DFT results

Compound  Symmetry  Functional  Enthalpy of formation [eV atom⁻¹]
LiPd2Bi2  P-6m2  r2SCAN  -0.31
In2SnBr6  P-1, No. 2  r2SCAN+rVV10  -0.83
TiFe15P64  C2  r2SCAN  -0.31
V5SiC2  Immm, No. 71  r2SCAN  -0.53